[r²SCAN, against HSE06's band edges] half-Heusler TiIrSb, interstitial H atom (H_i): defect's donor level, below the conduction-band bottom = 0.54 eV, defect's acceptor level, above the valence-band top = 1.15 eV, defect's deepest level, from the nearer band edge = 0.54 eV, formation energy of interstitial H⁺ at the valence-band top = 0.87 eV